Computed values

Within r2SCAN, ZnBe₃Se₄ (space group P-43m) is found to have a bulk modulus of 76 GPa.